{"formula": "IrNO₂F₆", "sg": "#65", "xc": "MS1", "remark": "doubtful: it includes the strain energy of another functional's geometry", "formation energy per atom [eV/atom]": -0.93}